Calculated properties

Q: What does HISS give for a near-interfacial La atom occupying one Si site in a stack of SiO2 on the polar planes of 4H-SiC (0.9 Å into the 4H-SiC from interface 2, the C face, (000-1), of 4H-SiC against SiO2, at a site bonded to 4 C) (remark: one site in one model; includes a wider rearrangement of the stack)?
A: The transition level above valence band of 4H-SiC (+1/0) is 0.90 eV and the transition level above valence band of 4H-SiC (0/-1) is 2.17 eV.